Simulation summary

Within r²SCAN+U shifted to the HSE06 gap, rhombohedral Be₂CrF₈K (R3̄) is found to have an energy at which direct absorption first reaches 1 per micrometre of 6.19 eV, a calculated absorption threshold measured from the band-gap energy of 0.13 eV, an energy at which direct absorption first reaches 10 per micrometre of 7.23 eV, a direct absorption coefficient at 589 nm of 0.00 per μm and an ideal PCE at 0.5 μm absorber thickness (direct transitions only) of 0.0 %. monoclinic BiInNa₂O₄ (P2/m) was studied in r²SCAN shifted to the HSE06 gap + SOC, where its energy at which direct absorption first reaches 1 per micrometre equals 3.04 eV, its calculated absorption threshold measured from the band-gap energy equals 0.48 eV, its energy at which direct absorption first reaches 10 per micrometre equals 3.48 eV, its direct absorption coefficient at 589 nm equals 0.00 per μm and its ideal PCE at 0.5 μm absorber thickness (direct transitions only) equals 3.3 %. Within r²SCAN+U shifted to the HSE06 gap, CaMnAs2O7 (P21/c) is found to have an energy at which direct absorption first reaches 1 per micrometre of 4.56 eV, a calculated absorption threshold measured from the band-gap energy of 0.96 eV, an energy at which direct absorption first reaches 10 per micrometre of 5.82 eV, a direct absorption coefficient at 589 nm of 0.00 per μm and an ideal PCE at 0.5 μm absorber thickness (direct transitions only) of 0.1 %. tetragonal Cl₄GaLi (I4̄) was studied in r²SCAN+rVV10 shifted to the HSE06 gap, where its energy at which direct absorption first reaches 1 per micrometre equals 6.19 eV, its calculated absorption threshold measured from the band-gap energy equals 0.01 eV, its energy at which direct absorption first reaches 10 per micrometre equals 6.53 eV, its direct absorption coefficient at 589 nm equals 0.00 per μm and its ideal PCE at 0.5 μm absorber thickness (direct transitions only) equals 0.0 %. Within r²SCAN shifted to the HSE06 gap, rhombohedral CaO₃Sb (R3) is found to have an energy at which direct absorption first reaches 1 per micrometre of 3.56 eV, a calculated absorption threshold measured from the band-gap energy of 0.10 eV, an energy at which direct absorption first reaches 10 per micrometre of 3.99 eV, a direct absorption coefficient at 589 nm of 0.00 per μm and an ideal PCE at 0.5 μm absorber thickness (direct transitions only) of 1.0 %. rhombohedral B₄Ga₃NdO₁₂ (R32) was studied in r²SCAN shifted to the HSE06 gap (remark: 4f levels left out), where its energy at which direct absorption first reaches 1 per micrometre equals 7.01 eV, its calculated absorption threshold measured from the band-gap energy equals 0.37 eV, its energy at which direct absorption first reaches 10 per micrometre equals 7.69 eV, its direct absorption coefficient at 589 nm equals 0.00 per μm and its ideal PCE at 0.5 μm absorber thickness (direct transitions only) equals 0.0 %. Within r²SCAN shifted to the HSE06 gap, KSr4(BO3)3 (Ama2) is found to have an energy at which direct absorption first reaches 1 per micrometre of 6.80 eV, a calculated absorption threshold measured from the band-gap energy of 0.80 eV, an energy at which direct absorption first reaches 10 per micrometre of 7.72 eV, a direct absorption coefficient at 589 nm of 0.00 per μm and an ideal PCE at 0.5 μm absorber thickness (direct transitions only) of 0.0 %. monoclinic C₃H₄KN₃O₄ (C2/m) was studied in r²SCAN+rVV10 shifted to the HSE06 gap, where its energy at which direct absorption first reaches 1 per micrometre equals 6.05 eV, its calculated absorption threshold measured from the band-gap energy equals 0.08 eV, its energy at which direct absorption first reaches 10 per micrometre equals 6.12 eV, its direct absorption coefficient at 589 nm equals 0.00 per μm and its ideal PCE at 0.5 μm absorber thickness (direct transitions only) equals 0.0 %. orthorhombic Br₂CuILi₂ (Cmc2₁) was studied in r²SCAN+rVV10 shifted to the HSE06 gap, where its energy at which direct absorption first reaches 1 per micrometre equals 4.17 eV, its calculated absorption threshold measured from the band-gap energy equals 0.07 eV, its energy at which direct absorption first reaches 10 per micrometre equals 5.11 eV, its direct absorption coefficient at 589 nm equals 0.00 per μm and its ideal PCE at 0.5 μm absorber thickness (direct transitions only) equals 0.0 %. Within r²SCAN shifted to the HSE06 gap, Cd2ScTaO6 (P21/c) is found to have an energy at which direct absorption first reaches 1 per micrometre of 4.53 eV, a calculated absorption threshold measured from the band-gap energy of 0.30 eV, an energy at which direct absorption first reaches 10 per micrometre of 5.24 eV, a direct absorption coefficient at 589 nm of 0.00 per μm and an ideal PCE at 0.5 μm absorber thickness (direct transitions only) of 0.0 %. Within r²SCAN+U shifted to the HSE06 gap, monoclinic Br₅TlU (C2/c) is found to have an energy at which direct absorption first reaches 1 per micrometre of 3.48 eV, a calculated absorption threshold measured from the band-gap energy of 0.35 eV, an energy at which direct absorption first reaches 10 per micrometre of 3.85 eV, a direct absorption coefficient at 589 nm of 0.00 per μm and an ideal PCE at 0.5 μm absorber thickness (direct transitions only) of 1.2 %. Within r²SCAN+rVV10 shifted to the HSE06 gap, triclinic C₁₀H₁₅NO₂ (P1̄) is found to have an energy at which direct absorption first reaches 1 per micrometre of 3.59 eV, a calculated absorption threshold measured from the band-gap energy of 0.04 eV, an energy at which direct absorption first reaches 10 per micrometre of 3.65 eV, a direct absorption coefficient at 589 nm of 0.00 per μm and an ideal PCE at 0.5 μm absorber thickness (direct transitions only) of 0.9 %. orthorhombic Cl₃CsLi₂ (Pbcn) was studied in r²SCAN+rVV10 shifted to the HSE06 gap, where its energy at which direct absorption first reaches 1 per micrometre equals 6.99 eV, its calculated absorption threshold measured from the band-gap energy equals 0.09 eV, its energy at which direct absorption first reaches 10 per micrometre equals 7.82 eV, its direct absorption coefficient at 589 nm equals 0.00 per μm and its ideal PCE at 0.5 μm absorber thickness (direct transitions only) equals 0.0 %. trigonal CdI₆Sr₂ (P3̄1m) was studied in r²SCAN+rVV10 shifted to the HSE06 gap, where its energy at which direct absorption first reaches 1 per micrometre equals 3.68 eV, its calculated absorption threshold measured from the band-gap energy equals 0.27 eV, its energy at which direct absorption first reaches 10 per micrometre equals 4.04 eV, its direct absorption coefficient at 589 nm equals 0.00 per μm and its ideal PCE at 0.5 μm absorber thickness (direct transitions only) equals 0.9 %. Within r²SCAN+rVV10 shifted to the HSE06 gap, C16H20CuN14 (P-1) is found to have an energy at which direct absorption first reaches 1 per micrometre of 4.02 eV, a calculated absorption threshold measured from the band-gap energy of 0.27 eV, an energy at which direct absorption first reaches 10 per micrometre of 4.49 eV, a direct absorption coefficient at 589 nm of 0.00 per μm and an ideal PCE at 0.5 μm absorber thickness (direct transitions only) of 0.1 %. Within r²SCAN shifted to the HSE06 gap, AuPO4 (I-4) is found to have an energy at which direct absorption first reaches 1 per micrometre of 3.67 eV, a calculated absorption threshold measured from the band-gap energy of 0.36 eV, an energy at which direct absorption first reaches 10 per micrometre of 3.68 eV, a direct absorption coefficient at 589 nm of 0.00 per μm and an ideal PCE at 0.5 μm absorber thickness (direct transitions only) of 0.6 %.